DFT results

The band of the symmetric Ge-H stretch of GeH3 bonded to Ge (one mode per cell) at the reacting site after the step GeH4(g) → GeH3* + H* (at neighbouring atoms of two dimers in one row (bare Ge and bare Ge)) on silicon (001) (clean, 2x1 reconstruction) (cell area 2.4 nm²) was studied in r2SCAN+rVV10 (remark: the product may have lower forms), where its harmonic frequency equals 2129 cm-1, its Morse-corrected vibrational frequency equals 2051 cm-1 and its harmonic freq. (deuterated, H → D) equals 1509 cm-1.

Within r2SCAN+rVV10, the band of the bend of SiH bonded to two Cl and O (the lower in wavenumber of 2 such; one mode per cell) at the reacting site before the step O-SiHCl2* + H2O → O-SiHCl(OH)* + HCl (earlier: SiHCl3 binds at O-H and loses Cl as HCl) on a-SiO2 surface at a coverage of 4.1 OH/nm² (cell area 1.5 nm²) (remark: such values missed their lab check in r2SCAN+rVV10; one small patch, and a learned potential made the glass) is found to have a harmonic frequency of 811 cm-1.